rev-vdW-DF2 run on rhombohedral Mg₄Pt₂PdAu in R-3m, substitutional Ag on the Pt site, 1 of 8 replaced (remark: doubtful: it includes the strain energy of another functional's geometry) finished: substitutional energy = 1.12 eV
optB88-vdW run on monoclinic Ag₂CdSiS₂Se₂ in C2, substitutional Ca on the Ag site, 1 of 8 replaced (remark: doubtful: it includes the strain energy of another functional's geometry) finished: substitutional energy = -2.42 eV
r2SCAN+SOC run on trigonal In₄Ga₄P₃As₅ in P3m1, substitutional Al on the Ga site (site 3 of 4), 1 of 12 replaced finished: substitutional energy = -0.38 eV
r2SCAN+rVV10+SOC run on HfSn3S5Se3 in Cm, Te substituting for Se (site 2 of 3), 1 in 6 (remark: doubtful: it includes the strain energy of another functional's geometry) finished: substitutional energy = 0.57 eV
MACE-MPA-0 (machine-learned potential) run on orthorhombic BeSiN₂, substitutional Pt on the Be site, 1 of 8 replaced finished: substitutional energy = 6.37 eV
PBEsol run on orthorhombic InGaPAs in Pmm2, substitutional S on the P site (next to 2 Ga and 2 In), 1 of 8 replaced (remark: doubtful) finished: substitutional energy = 0.06 eV
r2SCAN+D3(BJ) run on MoSCl3 in P-1, O substituting for Cl (site 2 of 3), 1 in 24 finished: substitutional energy = -0.45 eV
SevenNet-l3i5 (machine-learned potential) run on Heusler FeCo₂Ge, substitutional Bi on the Co site, 1 of 16 replaced finished: substitutional energy = 3.87 eV
r2SCAN+rVV10 run on monoclinic Mg₃Pb₄S₃Se₄ in Cm, substitutional Cl on the Se site (site 4 of 4), 1 of 12 replaced finished: substitutional energy = -0.44 eV
PBEsol run on monoclinic Sc₃Bi₂Se in C2/m, substitutional Pb on the Bi site (site 2 of 3), 1 of 12 replaced finished: substitutional energy = 0.54 eV
PET-OMat-S (machine-learned potential) run on monoclinic ZrMo₂B₄ in C2/m, substitutional Ta on the Mo site, 1 of 10 replaced finished: substitutional energy = -0.81 eV
r2SCAN run on anti-NiAs-type NbN, substitutional Pt on the Nb site, 1 of 18 replaced finished: substitutional energy = 5.40 eV
r2SCAN+rVV10 run on beta-B₃Si, substitutional Fe on the Si site (site 1 of 2), 1 of 8 replaced finished: substitutional energy = 2.36 eV
PBEsol run on tetragonal Cr₃MnGa₂ in P4mm, substitutional Sn on the Ga site (next to 6 Cr, 4 Ga and 4 Mn), 1 of 8 replaced finished: substitutional energy = 1.14 eV
PET-OMat-S (machine-learned potential) run on orthorhombic ScFeCo₂Sb₂ in Pmn2₁, substitutional Rh on the Co site (next to 1 Fe, 4 Sb and 3 Sc), 1 of 8 replaced finished: substitutional energy = -0.58 eV
r2SCAN+D3(BJ)-ATM run on D019 Ti₃Sn in P6₃/mmc, substitutional In on the Sn site, 1 of 6 replaced finished: substitutional energy = 0.56 eV